[PBE] α-germanium: lattice constant a = 5.763 Å, mass per unit volume = 5.040 g/cm^3, average nearest-neighbour interatomic distance = 2.496 Å, average bond length from Ge to its 4 closest atoms = 2.496 Å; vs observed: a = 5.66 Å (298 K), density 5.33 g/cm³ (300 K)
[PBEsol] manganese disulphide (Pa-3, no. 205): atomic volume = 13.4 Å3/atom
[rev-vdW-DF2] MgIn2Se4 (R-3m), Ga substituting for Mg, 1 in 4: lattice constant a = 4.106 Å, c-axis lattice parameter = 39.91 Å, average distance from the impurity site to the 6 nearest atoms = 2.710 Å, volume change per atom = 0.488 %
[PBEsol] rock-salt lithium chloride(110), 16.1 Å slab: E_surf = 0.38 J m-2
[PBEsol] tungsten mononitride (P3m1, no. 156), biaxially strained by +1% in the (0001) plane: lattice constant a = 2.876 Å, c-axis lattice parameter = 2.849 Å
[MACE-MPA-0 (machine-learned potential)] Al2Ni3Be (Cmmm, no. 65): E_form = -0.56 eV per atom
[PBE] HfSi2O6 (C2, no. 5) (remark: doubtful: it includes the strain energy of another functional's geometry): E_form = -2.93 eV per atom
[PBE] Sc4InN5 (C2/m), neutral Sc vacancy (site 2 of 2), 30-atom cell: theoretical largest gap near E_F = 1.281 eV, theoretical gap between the highest occupied and lowest unoccupied levels = 0.000 eV
[PET-MAD-S 1.6 (machine-learned potential)] GaIn3N4 (P-43m, no. 215): atomic volume = 14.4 Å3/atom
[PBE+D2] V3MoO6 (R3): near-Fermi-level density of states (DOS, window half-width ≈ 0.4 eV) = 0.444 states/eV per atom, electron spin polarization in an energy window around E_F = 25.30 %, highest spin moment of any atom = 0.992 μB
[SevenNet-l3i5 (machine-learned potential)] CuSrBaO3 (Imm2, no. 44): E_form = -2.00 eV per atom
[PBEsol] Ge5Si (Cm, no. 8), biaxially strained by +1% in the (001) plane: theoretical gap between the highest occupied and lowest unoccupied levels = 0.168 eV, theoretical largest gap near E_F = 0.268 eV
[r2SCAN] SnRh2V(100) (I4/mmm, no. 139), 6.0 Å slab (remark: doubtful: it includes the strain energy of another functional's geometry): E_surf = 1.88 J m-2
[PBEsol] WRbKCl6 (F-43m, no. 216), bismuth replacing tungsten, 1 in every 4 substituted: near-Fermi-level density of states (DOS, window half-width ≈ 0.4 eV) = 0.648 states/eV per atom
[PBE] H3OCl, two-dimensional structure: electron affinity = 2.04 eV
[PBEsol] WTaC2 (Pmm2, no. 25): near-Fermi-level density of states (DOS, window half-width ≈ 0.4 eV) = 0.570 states/eV per atom